Calculated properties

[vdW-DF2] BaMgPtO3 [C2/m] (remark: doubtful): m_h* (harmonic average over directions) = 4.490 m_e
[mBEEF] RbAgCdTe₂ [I-4m2, tetragonal] (remark: doubtful): m_h* (harmonic average over directions) = 0.972 m_e
[DFT (PBEsol)] ZnS [P4₂/mnm, tetragonal] (remark: doubtful): lattice thermal conductivity parallel to c (300 K) = 20.37 W/m·K [measured: ZnS (cubic, F-43m): thermal conductivity 0.27 W/(cm K) (300 K)]
[r2SCAN+D3(BJ)] SnCl₃Br [Pmn2₁, orthorhombic] (remark: without LO-TO splitting): maximum zone-center phonon frequency (no LO-TO splitting) = 387 1/cm
[rVV10] Mg₂Al₂S₃Te₂ [P-3m1, trigonal]: m_h* (harmonic average over directions) = 0.344 m_e, Voigt–Reuss–Hill shear modulus = 20.15 GPa, E_VRH = 51.22 GPa, single-crystal elastic constant C11 = 85.15 GPa, single-crystal elastic constant C12 = 30.35 GPa
[r2SCAN-L] Sr₂CoO₂Cl₂ [I4/mmm, tetragonal]: magnetic moment = 0.36 μB/atom
[r2SCAN+SOC] Ru₃CdAl₄ [Pmmm, orthorhombic]: formation energy = -0.52 eV per atom
[DFT (PBEsol)] Ba₂Ag₂AsSb [P-6m2, hexagonal] (remark: without LO-TO splitting): maximum zone-center phonon frequency (no LO-TO splitting) = 171 1/cm
[PET-OMat-S+D3(BJ) (machine-learned potential)] Sn2Pt2S6TeSe [Cm] (remark: doubtful: it relaxed to a cell whose proportions differ from the given one's by over 8%): formation energy = -0.47 eV per atom
[rVV10] LuHCl [R-3m, rhombohedral]: lowest optical phonon frequency at Γ (imaginary shown as negative) = 63.05 1/cm
[DFT (r2SCAN)] SnPb₄S₂Te₃ [Cm, monoclinic]: θ_D^el = 166.5 K
[DD-r2SCANH] Zn₅STe₄ [R3m, rhombohedral]: calculated direct band gap = 1.683 eV